Formula, Space group, Case, Theory, Remark, Result
ordered In0.25Ga0.75Sb0.75As0.25, R3m, -, PBEsol+D3(BJ), doubtful: it includes the strain energy of another functional's geometry, formation energy -0.08 eV per atom
CaV2O6, C2/m, -0.5% uniaxial strain along [010], DFT-LDA, -, calculated smallest direct gap 2.731 eV
TeAsCl, P3m1, -, GW (G0W0 from r²SCAN), -, calculated smallest direct gap 1.946 eV
TlBiSTe, R3m, on the lattice of KBiSTe, DFT (PBEsol), -, shear modulus (Hill average) 16.73 GPa; Young's modulus (Hill average) 41.43 GPa; elastic constant C11 62.98 GPa; elastic constant C12 17.49 GPa; elastic constant C13 16.77 GPa